## bare W(100), one impact of a neutral 25 eV He atom, incident along the normal, on a line that passes 1.27 Å from W at the top and 1.01 Å from W 1.5 Å below the top, slab at 0 K, depths below the host's highest atom, negative above it
r2SCAN molecular dynamics results
remark: one trajectory, not a mean
distance from the projectile to its nearest atom (at 0.4 fs): 3.51 Å
distance from the projectile to its nearest atom (at 2.2 fs): 2.91 Å
distance from the projectile to its nearest atom (at 4.1 fs): 2.35 Å
distance from the projectile to its nearest atom (at 6 fs): 1.83 Å
distance from the projectile to its nearest atom (at 8 fs): 1.45 Å
distance from the projectile to its nearest atom (at 10.1 fs): 1.39 Å